Calculated properties

CuYS₂ [C2/m] by HSE12s (remark: without LO-TO splitting) -> ω_max(Γ) 329 cm⁻¹
Si2S3 [R-3] by rev-vdW-DF2 -> average volume per atom 20 Å³/atom